We ran transition-state theory on r2SCAN+rVV10 on the reaction O-[C3H9Si]* + Ru(EtCp)(dmpd) → O-Ru(EtCp)* + [C3H9Si]dmpd (Ru(EtCp)(dmpd) = (2,4-dimethylpentadienyl)(ethylcyclopentadienyl)ruthenium) at a full inhibitor layer of (dimethylamino)trimethylsilane (bound by SiMe3(NMe2) + H* → SiC3H9* + C2H7N; 2.8 per nm²) on amorphous SiO2 with 4.1 OH per nm² (1.45 nm² cell, gas at 10 Pa) (remark: not checked against measurements; from a constrained structure, not a true saddle; one patch of a glass that a learned potential made; the slab has a lower form; with estimated vibrations) and found that its log10(ν / s⁻¹) of the reaction out of the adsorbed state at 250 °C is 13.4 and its log10 of the surface reaction rate constant relative to the adsorbed state, k in s⁻¹, T = 250 °C is -24.6.